Computed values

According to ωB97X-D3(BJ), gaseous FeCl(CO)4⁻ (singlet, anion of: tetracarbonylchloroiron) has a largest carbon–iron–chlorine bond angle of 180 deg.
According to ωB97M(2)//PBE0-D3(BJ), gaseous RhI2 (remark: a ground state's spin is unsure) has an energy of the doublet relative to the quartet of 3.9 kJ/mol.
According to r2SCAN + T-matrix and Boltzmann transport, a substitutional W impurity at the In site in bixbyite In2O3 (space group Ia-3) (In site with C2 symmetry, charge state +3, free-carrier scattering neglected, defect concentration 1 × 10²⁰ cm⁻³) (remark: this method missed its lab check on dopants that give free carriers; the defect's scattering is probably a little low) has a lattice thermal conductivity κL at 200 K of 16.5 W/m·K, a lattice thermal conductivity κL at 400 K of 8.15 W/m·K and a lattice thermal conductivity κL at 600 K of 5.68 W/m·K.
At the LC-ωPBE-D3(BJ)/SMD//B3LYP-D4 with no outer waters level, the solution-phase equilibrium C2H2N3⁻ + [Cu(H2O)6]²⁺ ⇌ [Cu(C2H2N3)(H2O)4]⁺ + 2 H2O (solvent: water) (ligand, in any protonation state: 1,2,3-triazole) (remark: the same calculation in ωB97M-V/SMD missed its lab check; the method's mean absolute error on like measurements is 8.8 log units) shows a log K for binding at 25 °C of 16.7.
At the transition-state theory on r2SCAN+rVV10 level, the reaction OH* + phenol → OPh* + H2O on amorphous SiO2 with 4.1 OH/nm² (in-plane cell area 1.45 nm², pressure of the gas 10 Pa) (remark: this method missed its lab check on sticking probabilities; one patch of a glass that a learned potential made; the slab has a lower form) shows a log10 kr (reverse reaction, kr in s⁻¹) at 250 °C of 2.9 and a log10 γ (γ = reaction probability per collision) at 250 °C of -8.5.
According to r2SCAN, a substitutional Nb impurity at the Si site in Si2ON2 (space group Cmc21) has a d_min(Nb–O), q = -2 of 1.82 Å and a displacement of Nb from the lattice site in charge state -2 of 0.73 Å.
According to ωB97M-V/SMD//B3LYP-D4, the second intermediate in the aqueous cleavage of the Si-Si bond of Si(OH)3-SiH3 (a cluster model of silicon) by water (3 further explicit waters, in pure water, associative path; at this point: with the bond broken and a new group on the center) has a q_IAO(central Si) of 1.96 e and a leaving-silicon IAO charge of -0.22 e.
At the HSE06 on r2SCAN geometries level, an O atom (bonded to 3 In and 1 Zn at 2.09 to 2.23 Å) in a-InGaZnO4 (low density, 4.75 g/cc) (undefected host, quenched structure no. 5) (remark: such values missed their lab check; a learned potential made the glass; the sign means little, as η is near 1) shows a ¹⁷O NMR quadrupolar coupling parameter C_Q of 2.13 MHz.
At the HSE06-D3(BJ)//r2SCAN+rVV10 level, the reaction OH* + MeSO3H → O3SMe* + H2O (surface group's replacement) on hydroxylated β-Ga2O3(010), with 5.8 terminal OH and 5.8 bridging OH per nm² (1.37 nm² cell) (remark: not checked against measurements) shows a pre-reaction adsorption energy, negative when bound of -1.07 eV, a reaction energy from separated reactants to separated products of -1.02 eV, a product-complex energy relative to the separated reactants (products adsorbed, not yet desorbed) of -1.69 eV and an energy of desorption of the gaseous product of 0.67 eV.
At the rev-vdW-DF2//r2SCAN+rVV10 level, the reaction Zr(NMe2)4 → Zr(NMe2)3* + NMe2* (Zr(NMe2)4 = tetrakis(dimethylamido)zirconium) at a full inhibitor layer of butanethiol (bound by BuSH → C4H9S* + ½ H2; 6.1 per nm²), less one molecule per cell, on clean Cu(111) (surface cell area 1.48 nm²) (remark: not checked against measurements; a product has no bond to the surface, and might desorb; a surface atom is drawn up, over an unknown barrier) shows an energy change of reaction from isolated reactants to adsorbed products of 2.13 eV.
At the PBEsol at r2SCAN's lattice level, H at an interstitial site complexed with a substitutional Ca impurity at the Al site in α-Al2O3 (charge +1, C1 symmetry, local vibrational mode: the 2nd highest of 3, a bend or wag of H across its bond to O) shows a harmonic frequency ω of 1386 1/cm.
According to HSE06, a P-on-In antisite in zinc-blende InP (space group F-43m) (charge-state-specific ground-state geometry) has a trap level Et − Ev (+/2+) of 0.99 eV, a pressure coefficient of the (+2/+1) transition level relative to the valence band maximum of 17 meV/GPa and a pressure coefficient of the energy separation from the (+2/+1) level up to the CBM of 72 meV/GPa.